At the PET-MAD corrected by r2SCAN, by classical dynamics level, rhombohedral Sc₃GaO₆ (R3̄, no. 148) shows an E_a for O diffusion (2% O-site vacancies, DFT-corrected MLIP-MD) of 0.69 eV, a log10 of the O tracer diffusion coefficient (or its upper bound) at 1200 K with 2% O vacancies, from MD with a DFT-corrected potential of -7.25 cm²/s and a base-10 logarithm of the partial ionic conductivity of oxygen at 1200 K with 2% of O sites unoccupied (value or upper bound) of -1.66 log₁₀ of S/cm.